Computed values

PdSi on top of Si(111), with interfacial Se was studied in r²SCAN, where its energy per unit interface area equals 0.61 J/m^2. Within r²SCAN, amorphous SiO2/largely crystalline HfO2 with an oxide layer of 75% Ti and 25% In (remark: a learned potential made the glass) is found to have a V_th shift of -0.133 V, an added thickness of 2.465 Å and a (E − E_crystalline oxide) per cation of 0.230 eV. Within r²SCAN, W2B on top of 4H-SiC(000-1) is found to have an energy per unit interface area of 2.84 J/m^2. the cubic LaPb3(100)/trirutile-type Bi2MgO6(100) interface was studied in r²SCAN+rVV10 with HSE06 band edges (remark: this method failed a lab check: a barrier's change between two metals on one substrate), where its barrier height Φ_Bn equals -1.10 eV and its barrier height Φ_Bp equals 2.16 eV. Ni(111) on RuO2(100) (rutile structure) was studied in r²SCAN+rVV10, where its separation work equals 2.55 J/m^2, its adhesion energy W_ad (capped at twice the metal's surface energy) equals 2.55 J/m^2, its equilibrium contact angle equals 88 ° and its equilibrium interface separation d_eq equals 1.40 Å. the orthorhombic Ni2Si(001)/orthorhombic Sr2Si(100) interface was studied in r²SCAN+rVV10, where its shortest interatomic distance across the interface equals 2.33 Å and its interface dipole (ID) equals 2.73 eV. Fm-3m NaCl(100) on P-43m Cu3TaS4(100) was studied in r²SCAN+rVV10, where its shortest interatomic distance across the interface equals 2.40 Å. Ti5Si3 on Si(001), with segregated H was studied in r²SCAN, where its energy per unit interface area equals 0.95 J/m^2.